Formula & System & Theory & Closest bonding distance of adsorbate F to surface In [Å] & Largest C-F bond length change upon adsorption [Å] & Largest C-H bond length change upon adsorption [Å] \\
\hline
CHF$_{3}$ on a fluorinated bixbyite In$_{2}$O$_{3}$(111) slab with 3.4 F in bridging sites per nm² & undissociated, 0.56 molecules/nm² & r²SCAN+rVV10 & 2.60 & 0.022 & -0.002 \\